crystal; space group; system; method; result
orthorhombic Y2GaAs (yttrium gallium arsenide); #63; -; DFT (r2SCAN); "ρ 5.46 g/cm³; energy relative to competing phases 15 meV atom⁻¹; energy of cohesion 4.76 eV atom⁻¹; density of states at the Fermi energy 0.38 per eV per atom"
Tl2SnCl6; Fm-3m; -; r2SCAN+rVV10; E_f -1.3 eV atom⁻¹
orthorhombic CsRbK2O2 (cesium rubidium potassium oxide); #31; -; DFT (r2SCAN); E_f -1.1 eV atom⁻¹
rhombohedral Mn2Cr4Se7S; #160; -; DFT (r2SCAN); net magnetic moment μ 1.6 μB per atom
orthorhombic AlOF; #59; -; HSE06+D3; "calculated Eg^dir 7.81 eV; ρ 3.52 g/cm³; energy relative to competing phases 81 meV atom⁻¹"
zavaritskite (BiOF); -; element: Bi; PBEsol, harmonic; "softest optical mode frequency at q = 0 in GGA-PBEsol (negative if unstable) -23 cm^-1; PBEsol wavenumber of the highest mode at q = 0 with no LO-TO correction 520 cm^-1; lowest cell-doubling zone-boundary phonon frequency from PBEsol (imaginary frequencies given as negative) -59 cm^-1; GGA-PBEsol frequency of the leading phonon instability (negative, 0 if absent) -59 cm^-1; maximum phonon frequency (PBEsol) 566 cm^-1"
monoclinic Y2HgTe4 (yttrium mercury telluride); #6; -; hybrid DFT (HSE06); calculated energy gap 1.3 eV
CuMnBr4; I-4; -; hybrid DFT (HSE06); "calculated Eg^dir 2.08 eV; ρ 3.54 g/cm³"
rhombohedral Y4Bi2Te3 (yttrium bismuth telluride); #166; -; r2SCAN+rVV10; "ρ 6.35 g/cm³; energy relative to competing phases 96 meV atom⁻¹; energy of cohesion 4.68 eV atom⁻¹"
tetragonal CrSeCl; #109; -; DFT (r2SCAN); "largest local moment 2.96 μ_B; saturation magnetization 0.53 T; ferromagnetic stabilization energy relative to the lowest competing magnetic order 17 meV per magnetic atom"
orthorhombic NaAlVF6 (sodium aluminum vanadium fluoride); #74; -; DFT (r2SCAN); E_f -3.4 eV atom⁻¹
cubic intermetallic Au2TiGa; #225; -; DFT-PBE; net magnetic moment μ 0.0 μB per atom